Computed values

According to BEEF-vdW, MoAgPt (Cmmm, orthorhombic) has an average volume per atom of 16.5 A^3/atom.